DFT results

[rev-vdW-DF2] CO adsorbed on the (010) surface of ScSi with mixed Sc/Si termination (lattice parameters c < a < b) (remark: the program warned about an electronic state): shortest C–Sc bond length between adsorbate and surface = 2.16 Å, shortest O–Sc bond length between adsorbate and surface = 2.16 Å, intra-adsorbate C–O bond length = 1.24 Å